crystal & symmetry & method & remark & calculated VBM–CBM gap [eV] \\
\hline
Sr$_2$LaSb$_3$O$_{11}$ & Pn$\bar{3}$, cubic & HSE06 & - & 0.86 \\
TlMgF$_3$ fluoroperovskite & - & HSE06 & - & 5.20 \\
NbAu7 & Fm-3m & r2SCAN & - & 0.00 \\
Al$_2$Nb$_6$O$_{11}$ & P$\bar{3}$m1, trigonal & HSEsol & - & 1.66 \\
Na$_8$Mg$_2$In$_4$SnGeTeSe$_4$S$_{11}$ & P1, triclinic & HSE06 & - & 0.73 \\
LaCu3Al4O12 & Im-3 & r2SCAN & - & 1.44 \\
ordered GaSb$_{0.125}$As$_{0.875}$ & F$\bar{4}$3m, cubic & HSE06 & - & 0.91 \\
PrAgTe$_2$ & P$\bar{4}$2$_1$m, tetragonal & HSE06 & 4f levels left out & 1.51 \\
MgV$_2$O$_6$ & C2/c, monoclinic & HSE06 & - & 4.44 \\
Mg$_7$Ge$_9$O$_{24}$ & P2, monoclinic & r2SCAN & - & 2.26 \\
Bi2SiO5 & Cmc21 & HSE06 & - & 4.06 \\
La2Te2S & R-3m & HSE06+D3 & - & 1.31 \\
Si$_4$O$_7$Te & P$\bar{3}$, trigonal & HSE06 & - & 4.72 \\
MgSnF$_4$ & Pnna, orthorhombic & HSE06 & - & 3.94 \\
Li$_2$Al$_2$TiSi$_3$O$_{12}$ & P2$_1$, monoclinic & HSE06 & - & 5.71 \\
KNa$_{11}$Rh$_6$F$_{36}$ & P321, trigonal & HSE06 & - & 2.40 \\
MgInAsTe & Pmn2$_1$, orthorhombic & HSE06 & - & 1.52 \\
CuZn$_{14}$Ga$_3$Al$_6$TaV$_7$N$_{32}$ & P1, triclinic & r2SCAN & - & 1.10 \\
MgCdSiS$_4$ & I$\bar{4}$, tetragonal & r²SCAN+rVV10 & - & 3.37 \\
Cu3Hg2Be2In2AlTe10 & C2 & HSE06 & - & 1.50 \\
Tl$_3$BeCl$_5$ & I4/mcm, tetragonal & HSE06 & - & 4.45 \\
Ba$_3$PtSe & P3m1, trigonal & r²SCAN+rVV10 & - & 0.00 \\
LuMgAlO$_4$ & Pnma, orthorhombic & HSE06 & - & 5.51 \\
Hf$_2$N$_2$Te & P2$_1$/m, monoclinic & HSE06 & - & 1.78 \\
Zn$_2$Be$_8$Se$_7$S$_3$ & P1, triclinic & r²SCAN+rVV10 & - & 3.71 \\
CsCu$_2$NbSe$_2$S$_2$ & P$\bar{4}$, tetragonal & HSE06 & - & 2.68 \\
Ba$_2$Pd$_6$Si & Fm$\bar{3}$m, cubic & r2SCAN & - & 0.00 \\
Be$_3$TeSe$_2$ & P6$_1$, hexagonal & HSE06 & - & 3.60 \\
Ga$_3$TcN$_4$ & Pmn2$_1$, orthorhombic & HSE06 & - & 1.08 \\
FeGa2S4 & I-4 & HSE06 & - & 2.96 \\
NaCuS$_2$ & C2/m, monoclinic & r2SCAN & - & 0.00 \\
Ba$_2$AsF & Pca2$_1$, orthorhombic & HSE06+D3 & - & 1.83 \\